Computed values

Calculations on Cl substituting for S in Cu2ZnAsS4 [I-42m] (1 in 16) with r²SCAN+SOC (remark: doubtful: it includes the strain energy of another functional's geometry) yield a substitutional energy of -1.1 eV.

With DFT-HSE06, we obtain for Ge_As in As2BaRuTa [I-4m2, tetragonal] (1 out of 10) a substitutional energy of 0.8 eV.

With DFT (LDA), we obtain for S substituting for F in TlMnAlF6 [P312] (1 in 18) (remark: doubtful: it includes the strain energy of another functional's geometry) a substitutional energy of 4.0 eV.

Calculations on N_C in CPSc3 [Cmcm, orthorhombic] (1 out of 6) with DFT-HSE06 (remark: doubtful: it includes the strain energy of another functional's geometry) yield a substitutional energy of -2.3 eV.

Calculations on Bi_Te (site 2 of 3) in Cd4HgSe2Te3 [Cm, monoclinic] (1 out of 9) with DFT-r2SCAN yield a substitutional energy of 1.4 eV.

Calculations on In substituting for Zn in SrAgZnSi2 [I-4m2] (1 in 5) with DFT-PBEsol yield a substitutional energy of 0.4 eV.

With r²SCAN+rVV10, we obtain for Ga_Zn in MgSc2Zn [P4mm, tetragonal] (1 out of 8) a substitutional energy of -0.5 eV.

Calculations on Zr_Ta (site 2 of 4) in AsNb4P7Ta4 [Cm, monoclinic] (1 out of 8) with r²SCAN-L (remark: doubtful: it includes the strain energy of another functional's geometry) yield a substitutional energy of -0.5 eV.

Calculations on Li_Cd (site 1 of 7) in Cd7HgSe7Te [P3m1, trigonal] (1 out of 21) with PET-OMat-S (machine-learned potential) yield a substitutional energy of -0.5 eV.

Calculations on Te substituting for Sb (site 3 of 4) in Ga8As3Sb5 [Amm2] (1 in 10) with optB86b-vdW (remark: doubtful: it includes the strain energy of another functional's geometry) yield a substitutional energy of 0.0 eV.

With DFT-HSE06, we obtain for Li_Zn (next to 4 Ta and 8 Zn) in CuTaZn2 [P4mm, tetragonal] (1 out of 16) a substitutional energy of 0.5 eV.

Calculations on Ge_O (site 1 of 2) in orthorhombic GaLaO3 [Pnma, orthorhombic] (1 out of 24) with r²SCAN+rVV10 yield a substitutional energy of 10.2 eV.